First-principles data

formula	space group	functional	computed minimum vertical band gap [eV]
Ge₃SiO₈	P2/m	DFT (PBEsol)	2.073